Task: estimate the PBE0-D3(BJ) result for the gas-phase reaction SnF3(OH) → SnF2(OH) + F.
Answer: interatomic distance from tin to the fluorine atom of the leaving ligand in the reactant 1.892 Å, total bond order to the leaving ligand (Wiberg-Mayer analysis) 0.63, relaxed bond stiffness (inverse compliance) of the bond being cleaved 418 N/m, net charge on the dissociating ligand in the undissociated reactant from Bader analysis -0.70 e and electronic bond dissociation energy without fragment relaxation 454 kJ/mol